Calculated properties

Formula, Space group, Case, Functional, Remark, Result, experiment
WP2, C2/m, -, vdW-DF2, -, "near-Fermi-level density of states (DOS, window half-width ≈ 0.2 eV) 0.281 states/eV per atom", -
ordered GeS0.5Te0.5, "R3m, #160", "(11-20)-oriented surface, 4.0 Å film", HSE06@PBE, -, calculated band-gap energy 1.45 eV, -
ordered Si0.125Ge0.875, "P-43m, #215", -, r2SCAN, -, transverse acoustic velocity vT in polycrystalline form 3.386 km s⁻¹; ΘD (elastic) 394.0 K, -
WCrO4, "P-42_1m, #113", "neutral interstitial Li, 24-atom cell, from the pure elements", r2SCAN, doubtful: it includes the strain energy of another functional's geometry, defect formation energy -0.94 eV, -
HfZrCN, "P4/mmm, #123", "Pb dopant on a Hf site, 1 in 8", PBE, -, substitution energy E_sub 6.98 eV, -
SnGeSiN4, "P2_1/m, #11", "(010)-oriented surface, 6.2 Å film", LDA, -, mean distance to the closest neighbouring atom 1.753 Å; vertical distance between the film's topmost and bottommost nuclei 5.212 Å; minimum distance between any two atoms 1.631 Å, -
CoNi4Al5, "P4/m, #83", "(110)-oriented surface, 18.3 Å film", PBE, -, mean distance to the closest neighbouring atom 2.464 Å; vertical distance between the film's topmost and bottommost nuclei 17.20 Å; minimum distance between any two atoms 2.381 Å, -
Ga2AlP3, "P3m1, #156", "Sn dopant on a Ga site (site 1 of 2), 1 in 8", SCAN, doubtful: it includes the strain energy of another functional's geometry, substitution energy E_sub 2.04 eV, -
Co2NiAl, "I4/mmm, #139", "Cd dopant on an Al site, 11.1% Cd", PBE, -, unit cell dimension a 3.551 Å; unit-cell edge length c 7.377 Å; average bond length at the dopant site (12 nearest neighbors) 2.613 Å; relative change in volume per atom 1.747 %, -
InN, -, "(11-20)-oriented surface, 3.6 Å film", revPBE+D3(BJ), -, calculated band-gap energy 1.16 eV, "bulk InN (wurtzite, P63mc): band gap 0.7 eV (298 K, approximate)"
ordered MoAs0.5P0.5, "Pmc2_1, #26", "(010)-oriented surface, 6.4 Å film", LDA, -, "near-Fermi-level density of states (DOS, window half-width ≈ 0.2 eV) 0.694 states/eV per atom", -
HfZr2N3, "Immm, #71", -, PET-OMat-S (machine-learned potential), -, lowest optical-branch frequency at the BZ center (negative for an imaginary mode) 123.7 cm⁻¹, -